DFT results

Nb₆VPt (space group I4/mmm), (100)-oriented surface, 11.4 Å thick layer | vdW-DF3-opt1 | work function Φ: 4.6 eV
Ca₅LaN₄ (space group C2/m), (010)-oriented surface, 3.6 Å thick layer | r²SCAN | work function Φ: 2.2 eV
LiCu2Si (space group Fm-3m), (110) surface, 4.0 Å film | HSE12s | work function Φ: 3.5 eV
Ba₂PtNi (space group R3m), (112̄0)-oriented surface, 8.6 Å thick layer | PBEsol | work function Φ: 2.6 eV
Ca₂Pd₆Si (space group R3̄m), (0001)-oriented surface, 10.1 Å thick layer | PBEsol | work function Φ: 4.6 eV
Ni₆In₂C (space group Fm3̄m), (111)-oriented surface, 17.3 Å thick layer | HISS | work function Φ: 4.9 eV
TiPdCuIn (space group F4̄3m), (110)-oriented surface, 6.7 Å thick layer | PBEsol | work function Φ: 4.5 eV
CaAu4Cd2 (space group I4/mmm), (100) surface, 7.1 Å film | r2SCAN+SOC | work function Φ: 4.4 eV